First-principles data

Q: What does r2SCAN give for zinc and hafnium co-doped GaN, hexagonal BN-like polymorph with planarity enforced, 8.33% and 8.33% of cation sites respectively (epitaxial constraint: wurtzite-phase (0001), biaxial strain +2%, single quasirandom configuration, Ga₄₀Zn₄Hf₄N₄₈) (remark: not checked against measurements)?
A: The energy relative to the wurtzite film is 361.7 meV per formula unit.

Q: What does PBEsol give for zinc and silicon co-doped AlN, hexagonal BN-like polymorph with planarity enforced, 16.7% and 16.7% of cation sites respectively (epitaxial constraint: wurtzite-phase (0001), biaxial strain -3%, single quasirandom configuration, Al₃₂Zn₈Si₈N₄₈) (remark: not checked against measurements)?
A: The energy relative to the wurtzite film is 657.3 meV per formula unit.

Task: estimate the PBEsol result for planar-constrained hexagonal h-GaN with 16.7% of the cations replaced by In (epitaxial constraint: wurtzite-phase (0001), biaxial strain -3%, single quasirandom configuration, Ga₄₀In₈N₄₈) (remark: not checked against measurements).
Answer: energy relative to the wurtzite film 625.7 meV per formula unit

Q: What does HSE06 on r2SCAN+rVV10 geometries give for layered hexagonal (held flat) AlN with Mg on 8.33% of the cation sites and Hf on 8.33% of the cation sites (clamped to the wurtzite phase's (0001) plane at -1% biaxial strain, one quasi-random Al40Mg4Hf4N48 cell) (remark: not checked against measurements)?
A: The energy relative to the wurtzite film is 394.4 meV per formula unit.